DFT results

Calculations on hexagonal close-packed palladium with PET-OMat-S (machine-learned potential) yield an elastic modulus C$_{44}$ of 26.75 GPa.
With SevenNet-l3i5 (machine-learned potential), we obtain for Ti2Nb3WN6 [P3m1] an elastic modulus C$_{44}$ of 25.72 GPa.
Calculations on trigonal HfMo$_2$CN$_2$ [P3m1, #156] with PET-OMAD-S (machine-learned potential) yield an elastic modulus C$_{44}$ of 96.28 GPa.
With PET-OMAD-S (machine-learned potential), we obtain for rhombohedral Nb$_2$Hf$_3$CN$_4$ [R-3m, #166] an elastic modulus C$_{44}$ of 186.9 GPa, a Voigt-Reuss-Hill Poisson ratio ν$_{VRH}$ of 0.256, a polycrystalline longitudinal elastic wave velocity v$_l$ of 6.271 km/s, a speed of sound (shear waves, polycrystal) of 3.591 km/s and a Debye temperature from elastic constants of 531.1 K.